First-principles data

## Sr3Pt4Si2 in C2/m, (001) surface, ending in Pt over SrSi
r²SCAN results
surface formation energy: 0.88 J/m²

## MgCaOS in Pca2<sub>1</sub>, (100) slab, outermost layer Mg, subsurface O
r²SCAN results
surface formation energy: 0.77 J/m²

## SrMg11Ag in C2/m, (001) surface, ending in half a plane of SrMg2 over 2 Mg
r²SCAN results
surface formation energy: 0.85 J/m²

## ScInP<sub>2</sub>O<sub>8</sub> in I-4m2, (100) slab, outermost layer 2 O, subsurface ScInP<sub>2</sub>O<sub>4</sub>
r²SCAN results
surface formation energy: 0.70 J/m²

## Cu<sub>2</sub>PSe<sub>4</sub> in I-42m, (001) slab, outermost layer half a plane of P, subsurface 2 Se
r²SCAN results
surface formation energy: 0.34 J/m²

## PtRuY<sub>2</sub> in P4/mmm, (100) slab, outermost layer half a plane of RuPt, subsurface 2 Y
r²SCAN results
surface formation energy: 1.74 J/m²

## Al<sub>2</sub>Rh<sub>3</sub>Mg in P4/mmm, (100) slab, outermost layer half a plane of MgAl<sub>2</sub>, subsurface 3 Rh
r²SCAN results
surface formation energy: 2.49 J/m²

## Bi<sub>2</sub>CaO<sub>4</sub> in C2/c, (10-1) slab, outermost layer O, subsurface O and Ca<sub>2</sub>Bi<sub>2</sub>
r²SCAN results
surface formation energy: 0.28 J/m²

## SnMnRu<sub>2</sub> in Fm-3m, (110) slab, outermost layer SnMnRu2, subsurface SnMnRu2
r²SCAN results
surface formation energy: 1.98 J/m²

## SrN<sub>2</sub>O<sub>6</sub> in Pa-3, (100) slab, outermost layer 2 O, subsurface N, O, Sr, O, N and O
r²SCAN results
surface formation energy: 0.28 J/m²

## SnLa<sub>3</sub>O<sub>2</sub> in I4/mmm, (101) slab, outermost layer half a plane of Sn, subsurface La
r²SCAN results
surface formation energy: 0.89 J/m²

## NdK<sub>2</sub>P<sub>2</sub>S<sub>7</sub> in P2<sub>1</sub>/c, (001) slab, outermost layer KS, subsurface P
r²SCAN+rVV10 results
surface formation energy: 0.62 J/m²